First-principles data

| formula | symmetry | method | reflectivity at 450 nm [%] | reflectivity at 550 nm [%] | reflectivity at 633 nm [%] | reflectivity at 650 nm [%] |
|---|---|---|---|---|---|---|
| Zr₂BeP | P2₁/m, no. 11 | r2SCAN | 43 | 45 | 48 | 49 |